We ran PBEsol on RhAl3 (Pmmn) and found that its lowest zone-centre optic mode frequency (negative when imaginary) is 121.0 cm-1, its electron-phonon coupling constant λ is 0.122 and its mean free path of electrons at 300 K is 24.74 nm.
When Ni4Al3Ge (Im-3m) is calculated with PET-OMat-S (machine-learned potential), the volume is 12 Å³ per atom.
We ran r²SCAN on AlB3N4 (P-4m2) ((001) biaxial strain, ε = +2.4%) and found that its volume is 7 Å³ per atom.
We ran PBEsol on SrFe2SiP (I4mm) and found that its formation enthalpy is -0.7 eV atom⁻¹.
We ran PET-OMat-S (machine-learned potential) on V4CN (C2/m) and found that its formation enthalpy is -0.8 eV atom⁻¹.
We ran PET-OMat-S (machine-learned potential) on CoBiSe (Pmn21) (in the unit cell of CoBiTe) (remark: without LO-TO splitting) and found that its top zone-centre optical mode is 186 cm-1.
We ran PBEsol on Cu2HgGeTeS2Se (Cm) and found that its formation enthalpy is -0.2 eV atom⁻¹.
When V8Pd (I4/mmm) (P = 3 GPa) is calculated with r²SCAN, the length of lattice vector a is 8.846 Å, the length of lattice vector c is 3.034 Å, the density is 7.190 g/cm³, the ⟨d_NN⟩ is 2.535 Å, the minimum first-shell coordination distance d_min of Pd is 2.631 Å and the largest Pd–ligand distance in the first coordination shell is 3.034 Å.
When CdHgSTe (Pmm2) ((001) biaxial strain, ε = +0.8%) is calculated with PET-MAD-S 1.6 (machine-learned potential), the total energy per atom referenced to zero strain is 0.479 meV/atom and the average in-plane stress (tensile positive) is 0.309 GPa.
We ran r²SCAN on Ba2Al3Ag (R-3m) and found that its ρλ along the c-axis is 15.31 10⁻¹⁶ Ω m².
When ScGaAlN3 (Imm2) ((001) biaxial strain, ε = -1%) is calculated with r²SCAN, the total energy per atom referenced to zero strain is 3.519 meV/atom and the average in-plane stress (tensile positive) is -5.594 GPa.
We ran PET-MAD-S 1.6 (machine-learned potential) on GaAl2BSb4 (P3m1) and found that its modulus of rigidity (Hill average) is 34.01 GPa, its Young's modulus (Voigt–Reuss–Hill average) is 85.11 GPa, its c11 is 100.5 GPa, its c12 is 34.91 GPa, its c13 is 26.92 GPa and its c33 is 138.0 GPa.
We ran HSE12 on TiCu3 (Pmmn) (-1.5% strain applied along the [100] axis) (remark: without LO-TO splitting) and found that its top zone-centre optical mode is 268 cm-1.
We ran WC on TiTa2Nb5 (I4/mmm) and found that its electronic density of states near the Fermi level (within about 0.2 eV) is 1.613 states/eV per atom.
When MoAl (Pm-3m) is calculated with PET-OMat-S (machine-learned potential), the formation enthalpy is 0.1 eV atom⁻¹.
We ran r²SCAN on Al2Cu3Ge (R-3m) and found that its density is 6.407 g/cm³, its ⟨d_NN⟩ is 2.545 Å, its length of lattice vector a is 4.945 Å, its length of lattice vector c is 11.65 Å and its average distance from the Al site to its 16 nearest neighbors is 2.894 Å.
We ran optB86b-vdW on B2PAs (P-4m2) ((100) biaxial strain, ε = +0.75%) and found that its volume is 13 Å³ per atom.
We ran PBEsol on NaAgCdGeSe4 (I-4) and found that its formation enthalpy is -0.5 eV atom⁻¹.
We ran HSE06 on Ta2WMoP4 (P3m1) and found that its electronic density of states near the Fermi level (within about 0.2 eV) is 0.345 states/eV per atom.
When YLiSe2 (P-3m1) is calculated with r2SCANh, the calculated lowest direct bandgap is 3.137 eV.
When FePdNi (I4mm) is calculated with MACE-MPA-0 (machine-learned potential), the c44 is 102.6 GPa, the Poisson's ratio (Hill) is 0.322, the speed of sound (longitudinal, polycrystalline) is 5.252 km s⁻¹, the transverse acoustic velocity v_T in polycrystalline form is 2.691 km s⁻¹ and the Debye temperature from elastic constants is 382.0 K.
We ran PET-MAD-S 1.6 (machine-learned potential) on AlY2Sc (P4/mmm) (remark: doubtful: it relaxed to a cell whose proportions differ from the given one's by over 8%) and found that its bulk elastic modulus is 51 GPa.
We ran PBEsol on ε-iron (+1.5% (11-20) biaxial strain, out-of-plane dimension fixed) and found that its electronic density of states near the Fermi level (within about 0.2 eV) is 1.258 states/eV per atom, its mean carrier speed at the Fermi energy is 3.624 10⁵ m/s, its total energy per atom referenced to zero strain is 10.26 meV/atom and its average in-plane stress (tensile positive) is 11.04 GPa.
We ran LDA on AuSnAs (P3m1) and found that its formation enthalpy is -0.1 eV atom⁻¹.